monoclinic BaZrSb6 (barium zirconium antimonide) in #12
functional: PBE
shortest Sb nearest-neighbour distance: 2.873 Å
longest Sb bond length in the first coordination shell: 3.071 Å